Calculated properties

crystal, symmetry, system, functional, remark, result
polar orthorhombic (Pca21) HfO2 with Sc on 6.25% of the cation sites and compensating vacancies on 1.56% of the O sites, -, "(111)-oriented film at +2% epitaxial strain, biaxial, one Hf30Sc2O63 special quasirandom structure, uniform switching in which polar layers become spacers and vice versa", r2SCAN+rVV10, another path to the same state is lower, volume per cation site (at the transition state) 35.25 Å³; calculated band gap (at the transition state) 4.21 eV
hydroxylated (001) surface of monoclinic HfO2 with 7.6 bridging OH groups per nm², -, "band of the Mo-O stretch of O bonded to Mo (one mode per cell) at the reacting site before the step O-H* + O-MoO2Cl* → (O)2MoO2* + HCl (earlier: MoO2Cl2 binds at O-H and loses Cl as HCl), cell area 1.1 nm²", PBEsol, such values missed their lab check in r2SCAN+rVV10, harmonic wavenumber 977 cm-1
bare β-Si3N4(0001), -, "etch step PF3(g) → F (on 1 Si) + PF2 (on 1 N and 1 Si) (PF3 breaking its P-F bond), 1.50 nm² cell", HSE06-D3(BJ)//r2SCAN+rVV10, "not checked against measurements; a barrierless path may exist; the path starts from an adduct; the saddle covers only a later part of the step; the saddle covers only part of the step; the surface is metastable, as it has a lower form", reverse barrier 3.10 eV
Si(111) with a single fluorine atom chemisorbed on each first-layer silicon atom, -, "etch step Cl2(g) → Cl (on a further Si) + Cl (on a further Si), with the surface's Si-Si and Si-Si parted, and Si-F formed (the first reaction of Cl2 near the Si-Si back bond of (*Si)SiF3; once the site has reacted with 2 F2), 1.15 nm² surface cell", r2SCAN+rVV10, an adsorbed atom starts beneath the surface, zero-point correction to the activation barrier (from the adsorbed state) -0.02 eV; zero-point correction to the transition-state energy (relative to the separated reactants) 0.00 eV; zero-point correction to the adsorption energy before reaction 0.01 eV
reactant complex of the gas-phase protolysis CuI + HN(CH3)2 → Cu(N(CH3)2) + HI, -, total electron spin 0, PW6B95-D3(BJ)//ωB97X-D3(BJ), not checked against measurements, enthalpy at 298 K relative to the separated reactants -148.7 kJ/mol
the reaction CCHCHCHCC* + O* → CCCHCHCC* + OH* on Rh(100), -, -, harmonic transition-state theory on optB88-vdW//rev-vdW-DF2, the same calculation in rev-vdW-DF2 missed its lab check on barriers, "log10 of the forward rate constant in s⁻¹ (200 °C, per site at unit coverages) -2.3; log10 of the forward rate constant in s⁻¹ (300 °C, per site at unit coverages) 0.3; log10 of the forward rate constant in s⁻¹ (400 °C, per site at unit coverages) 2.2; log10 of the backward rate constant in s⁻¹ (300 °C, per site at unit coverages) 0.0"
4H-SiC, P6_3mc, "silicon on the carbon site next to the hydrogen interstitial, C(h) site, total magnetization 1 μ_B (q = 0) and 0 μ_B (q = -1), metastable structure at q = -1", HISS + one-dimensional multiphonon theory with HSE06 coupling, "one charge is never the lowest (negative U); such values missed their lab check badly, and real capture can be far faster", direct multiphonon capture cross-section at 300 K (electron capture at charge 0) 3.2e-16 cm²
clean GaAs(110) surface, -, "reaction P2(g) → P2* (adsorption of a growth species), 1.35 nm² surface cell", RPBE//r2SCAN+rVV10, not checked against measurements, adsorption energy (negative if bound) -0.35 eV
the reaction Ir(CH2CHCH2)(CO)3* → Ir(CH2CHCH2)(CO)2* + CO* on Ir(111) precovered with 7.4 O per nm², -, 1.61 nm² cell, harmonic transition-state theory on optB88-vdW//rev-vdW-DF2, "the same calculation in rev-vdW-DF2 missed its lab check on clean surfaces' barriers; a ligand is bound by another atom than usual; an adsorbed state may be short-lived; may be too fast, as any rise to the separated fragments isn't counted", log10 of the forward rate constant in s⁻¹ (200 °C) 12.5; log10 of the forward rate constant in s⁻¹ (300 °C) 12.6; log10 of the forward rate constant in s⁻¹ (400 °C) 12.6
amorphous oxide of In and Zn in the atomic ratio 2:1, -, "In atom (bonded to 6 O at 2.15 to 2.30 Å), defect-free, melt-quenched sample 5", HSE06 on r2SCAN geometries, "such values missed their lab check, which had only other elements; a learned potential made the glass", quadrupole coupling C_Q of ¹¹⁵In 94 MHz
a-GeO2, -, "reaction Ge-O + CH3OH → Ge-OCH3 + H-O of one molecule with one Ge-O bond, one site picked for a low TS, d(Ge–O) = 1.75 Å, CN(attacked Ge) = 4 O, CN(leaving O) = 2 Ge, θ(Ge–O–Ge) = 113°, pre-reactive complex", r2SCAN+rVV10, a learned potential made the glass, distance from the attacked Ge to the leaving O 1.78 Å; distance from the attacked Ge to the molecule's O 2.08 Å; distance from the molecule's O to the transferred H 0.97 Å; distance from the leaving O to the transferred H 2.19 Å
the reaction Sc(Me-amd)Cp2* → Sc(CH3NC(CH3)NCH2)Cp2* + H* on Al/Sc-terminated Al3Sc(111) precovered with 2.5 CH3CH(CH2)CH3 per nm², -, "2.03 nm² cell, Me-amd: N,N'-dimethylacetamidinate", harmonic transition-state theory on r2SCAN+rVV10//rev-vdW-DF2, "the same calculation in rev-vdW-DF2 missed its lab check on clean surfaces' barriers; any barrier to entering the layer is left out; may be too fast, as any rise to the separated fragments isn't counted", "log10 of the reaction probability per collision from the gas (300 °C, if the layer doesn't block it) -6.4"
stack of two MoSSe monolayers with opposing dipoles (S-Mo-Se/Se-Mo-S) in the AbA BcB arrangement, -, "in-plane lattice strained +2% along both axes, site letters run upward, cations lowercase and anions uppercase", HSE06 on r2SCAN+rVV10 geometries, not checked against measurements, valence band maximum relative to the vacuum above (at Γ) -6.179 eV; share of the valence band maximum on layer 1 from the bottom 44 %; share of the valence band maximum on layer 2 from the bottom 56 %; conduction band minimum relative to the vacuum above (at K) -4.788 eV; share of the conduction band minimum on layer 1 from the bottom 100 %; share of the conduction band minimum on layer 2 from the bottom 0.00 %
polar tetragonal (P4mm) PbZr0.5Ti0.5O3(001) slab between the (001) faces of two short-circuited rhodium electrodes, -, "17 cation planes thick, ending in (Zr,Ti)O2, ordered alloy, fcc Rh strained to fit the film, abrupt single-domain model, planes counted from the interface that the polarization points away from", r2SCAN+rVV10, not checked against measurements; the electrode is strained by up to 6.0%, density of states at the Fermi level in cation plane 7 3.7e-06 per eV per cation; density of states at the Fermi level in cation plane 8 5.5e-07 per eV per cation; density of states at the Fermi level in cation plane 9 5.9e-07 per eV per cation; density of states at the Fermi level in cation plane 10 1.6e-06 per eV per cation; density of states at the Fermi level in cation plane 11 8.2e-06 per eV per cation; density of states at the Fermi level in cation plane 12 2.2e-05 per eV per cation
MgZnSe2, P-4m2, "substitutional hydrogen impurity at the selenium site, alloy with an ordered atomic arrangement", DD-RSH-CAM, this method missed its lab check, transition level above valence band (+1/-1) 2.97 eV; transition level below conduction band (+1/-1) 0.79 eV
aqueous-phase scission of the silicon–oxygen bond in SiF3-OSi(OH)3 (a molecular model for SiO2) by HF, -, "1 extra explicit water, etchant concentration 1 mol dm⁻³, secondary associative pathway (the lowest path found is another)", DLPNO-CCSD(T)/CBS//B3LYP-D4 plus ωB97M-V/SMD solvation, this method missed its lab check; a structure keeps a stray imaginary mode, Gibbs energy barrier at 25 °C (largest rise from the reactants or any minimum reached first) 52.1 kJ/mol